First-principles data

La4RhAgAu2 [No. 166]
functional: r2SCAN meta-GGA
reflection dip wavelength λ_dip: 740 nm
R at the reflectance dip: 45 %

Hf3Ni2CuAl3 [No. 189]
functional: r2SCAN meta-GGA
mean Bader charge on hafnium atoms: 1.51 e
mean Bader charge on nickel atoms: -2.27 e
mean Bader charge on copper atoms: -2.89 e
mean Bader charge on aluminum atoms: 0.97 e

Sc6PdSn2 [No. 189]
functional: r2SCAN meta-GGA
normalized volume derivative of the magnetic moment, (V/M)(dM/dV): 0.18
bulk modulus −V(∂P/∂V): 75.4 GPa

Sc2BiS [No. 166]
functional: r2SCAN meta-GGA
average atomic basin volume of scandium from Bader analysis: 11.8 Å^3
average atomic basin volume of bismuth from Bader analysis: 37.1 Å^3
average atomic basin volume of sulfur from Bader analysis: 27.0 Å^3